We ran ωB97X-D3(BJ) on the transition state of the gas-phase abstraction GeH4 + H → GeH3 + H2 (doublet path) and found that its Ge-H distance (breaking bond) is 1.59 Å, its Ge-H Mayer bond order (breaking bond) is 0.82, its H-H distance (forming bond) is 1.36 Å and its H-H Mayer bond order (forming bond) is 0.12.
When gaseous GeH2(iPr)⁺ (singlet, cation of: dihydrido(isopropyl)germanium) is calculated with ωB97X-D3(BJ), the Ge-H distance (center to ligand) is 1.522 Å, the Ge-C distance (center to ligand) is 1.894 Å, the smallest C-Ge-H angle is 119 degrees, the largest C-Ge-H angle is 121 degrees and the H-Ge-H angle is 118 degrees.
When gaseous GeH2Ph⁻ (singlet, anion of: dihydrido(phenyl)germanium) is calculated with ωB97X-D3(BJ), the Ge-H distance (center to ligand) is 1.604 Å, the Ge-C distance (center to ligand) is 2.024 Å, the C-Ge-H angle is 95 degrees and the H-Ge-H angle is 95 degrees.
When gaseous GeHCl (name: chlorogermylene) is calculated with ωB97X-D3(BJ), the Ge-H distance is 1.592 Å, the Ge-Cl distance is 2.177 Å and the Cl-Ge-H angle is 94 degrees.
We ran PBE0-D3(BJ) on gaseous GeH2(NCMe) (NCMe: acetonitrile) and found that its Ge-H distance (centre to ligand) is 1.586 Å, its Ge-N distance (centre to ligand) is 2.085 Å, its intrinsic atomic orbital charge on the central Ge is 0.02 e and its Bader charge on the central Ge is 0.81 e.
When gaseous GeHI⁻ (doublet, anion of: iodogermylene) is calculated with ωB97X-D3(BJ), the Ge-H distance is 1.607 Å, the Ge-I distance is 2.689 Å and the H-Ge-I angle is 92 degrees.
When gaseous GeHI3⁺ (doublet, rearranged, cation of: triiodogermane) is calculated with ωB97X-D3(BJ), the Ge-H distance is 1.519 Å and the shortest Ge-I distance is 2.410 Å.
When the transition state in the aqueous cleavage of the Ge-H bond of GeH(SiH3)2-H (a cluster model of SiGe) by HF (3 further explicit waters, etchant at 1 mol/L, direct path with no adduct; at this point: Ge-F forms, Ge-H breaks and 4 H transfers) is calculated with B3LYP-D4/C-PCM, the Ge-H distance (bond to the leaving group) is 1.802 Å, the magnitude of the imaginary frequency is 1165 cm-1, the Ge-F distance (forming bond) is 2.096 Å and the angle between the forming bond and the bond to the leaving group is 175 degrees.